First-principles data

r2SCAN+rVV10 predicts that olivine-type SnCa$_2$S$_4$ (T = 600 K) has a frequency below which heat is carried (50%) of 38 cm-1 and a frequency below which heat is carried (90%) of 112 cm-1.